{"compound": "CaGa2O4 (calcium gallate)", "space_group": "#40", "method": "r2SCAN meta-GGA", "distance to the next valence band [eV]": 0.32}
{"compound": "CoPa2S6", "space_group": "#14", "method": "r2SCAN meta-GGA", "formation energy [eV/atom]": -1.50}